Calculated properties

## neutral He atom interacting with a neutral Rh atom in vacuum, lowest-energy state found, with respect to the isolated atoms
scalar-relativistic MP2 results
remark: not checked against measurements; less sure, as one determinant describes the pair poorly
interaction energy (1.3 Å apart): 2.530 eV

## neutral Al atom interacting with a neutral Sn atom in vacuum, lowest-energy state found, with respect to the isolated atoms
scalar-relativistic Hartree-Fock results
remark: not checked against measurements
interaction energy (2 Å apart): 1.868 eV
interaction energy (2.2 Å apart): -0.087 eV
interaction energy (2.4 Å apart): -0.985 eV

## neutral V atom interacting with a neutral Ni atom in vacuum, lowest-energy state found, with respect to the isolated atoms
scalar-relativistic MP2 results
remark: not checked against measurements
interaction energy (0.6 Å apart): 559.3 eV
interaction energy (0.7 Å apart): 304.3 eV
interaction energy (0.8 Å apart): 174.9 eV
interaction energy (0.9 Å apart): 102.6 eV
interaction energy (1 Å apart): 59.02 eV
interaction energy (1.1 Å apart): 32.19 eV

## an isolated pair of neutral Lu and W atoms, lowest electronic state found, relative to the separate atoms
scalar-relativistic LDA results
remark: not checked against measurements
interaction energy (0.4 Å apart): 9971.9 eV
interaction energy (0.45 Å apart): 6938.9 eV
interaction energy (0.5 Å apart): 4887.8 eV
interaction energy (0.6 Å apart): 2490.3 eV
interaction energy (0.7 Å apart): 1327.1 eV
interaction energy (0.8 Å apart): 744.8 eV

## neutral C atom interacting with a neutral La atom in vacuum, lowest-energy state found, with respect to the isolated atoms
scalar-relativistic Hartree-Fock results
remark: not checked against measurements
interaction energy (0.15 Å apart): 11007.0 eV
interaction energy (0.2 Å apart): 6313.0 eV
interaction energy (0.25 Å apart): 3893.1 eV
interaction energy (0.3 Å apart): 2565.8 eV
interaction energy (0.35 Å apart): 1786.6 eV
interaction energy (0.4 Å apart): 1287.2 eV

## neutral B atom interacting with a neutral Co atom in vacuum, lowest-energy state found, with respect to the isolated atoms
scalar-relativistic ωB97M-V results
remark: not checked against measurements
interaction energy (0.8 Å apart): 46.60 eV
interaction energy (0.9 Å apart): 25.23 eV
interaction energy (1 Å apart): 13.40 eV
interaction energy (1.1 Å apart): 6.629 eV
interaction energy (1.2 Å apart): 2.687 eV
interaction energy (1.3 Å apart): 0.444 eV

## neutral Ar atom interacting with a neutral Tl atom in vacuum, lowest-energy state found, with respect to the isolated atoms
scalar-relativistic CCSD(T) results
remark: not checked against measurements; lacks spin-orbit coupling, which matters here
interaction energy (1.6 Å apart): 18.95 eV
interaction energy (1.8 Å apart): 9.510 eV
interaction energy (2 Å apart): 4.826 eV
interaction energy (2.2 Å apart): 2.450 eV
interaction energy (2.4 Å apart): 1.226 eV
interaction energy (2.6 Å apart): 0.591 eV

## neutral Nb atom interacting with a neutral Cs atom in vacuum, lowest-energy state found, with respect to the isolated atoms
scalar-relativistic PBE0 results
remark: not checked against measurements
interaction energy (1.4 Å apart): 59.36 eV
interaction energy (1.5 Å apart): 39.99 eV
interaction energy (1.6 Å apart): 26.90 eV
interaction energy (1.8 Å apart): 11.91 eV
interaction energy (2 Å apart): 4.966 eV
interaction energy (2.2 Å apart): 1.915 eV

## an isolated pair of neutral Mo and Hg atoms, lowest electronic state found, relative to the separate atoms
scalar-relativistic PBE0 results
remark: not checked against measurements
interaction energy (0.9 Å apart): 439.1 eV
interaction energy (1 Å apart): 273.0 eV
interaction energy (1.1 Å apart): 174.2 eV
interaction energy (1.2 Å apart): 113.8 eV
interaction energy (1.3 Å apart): 76.00 eV
interaction energy (1.4 Å apart): 51.57 eV

## an isolated pair of neutral Ge atoms, lowest electronic state found, relative to the separate atoms
scalar-relativistic LDA results
remark: not checked against measurements
interaction energy (2 Å apart): -3.125 eV

## neutral Ba atom interacting with a neutral Ta atom in vacuum, lowest-energy state found, with respect to the isolated atoms
scalar-relativistic MP2 results
remark: not checked against measurements; lacks spin-orbit coupling, which matters here
interaction energy (1.2 Å apart): 134.2 eV
interaction energy (1.3 Å apart): 89.45 eV
interaction energy (1.4 Å apart): 59.02 eV
interaction energy (1.5 Å apart): 38.95 eV
interaction energy (1.6 Å apart): 25.24 eV
interaction energy (1.8 Å apart): 9.969 eV

## neutral B atom interacting with a neutral S atom in vacuum, lowest-energy state found, with respect to the isolated atoms
scalar-relativistic MP2 results
remark: not checked against measurements
interaction energy (1.3 Å apart): -2.546 eV
interaction energy (1.4 Å apart): -4.731 eV

## neutral Sn atom interacting with a neutral Re atom in vacuum, lowest-energy state found, with respect to the isolated atoms
scalar-relativistic PBE0 results
remark: not checked against measurements
interaction energy (0.9 Å apart): 454.5 eV
interaction energy (1 Å apart): 287.1 eV

## neutral Cu atom interacting with a neutral Hg atom in vacuum, lowest-energy state found, with respect to the isolated atoms
scalar-relativistic ωB97M-V results
remark: not checked against measurements
interaction energy (2.4 Å apart): -0.286 eV

## neutral Ba atom interacting with a neutral La atom in vacuum, lowest-energy state found, with respect to the isolated atoms
scalar-relativistic Hartree-Fock results
remark: not checked against measurements
interaction energy (0.8 Å apart): 819.2 eV
interaction energy (0.9 Å apart): 530.8 eV
interaction energy (1 Å apart): 359.3 eV
interaction energy (1.1 Å apart): 252.5 eV
interaction energy (1.2 Å apart): 181.8 eV
interaction energy (1.3 Å apart): 132.6 eV

## neutral K atom interacting with a neutral Mn atom in vacuum, lowest-energy state found, with respect to the isolated atoms
scalar-relativistic CCSD(T) results
remark: not checked against measurements
interaction energy (0.2 Å apart): 9065.8 eV
interaction energy (0.25 Å apart): 5673.1 eV
interaction energy (0.3 Å apart): 3706.1 eV
interaction energy (0.35 Å apart): 2493.7 eV
interaction energy (0.4 Å apart): 1733.0 eV
interaction energy (0.45 Å apart): 1248.2 eV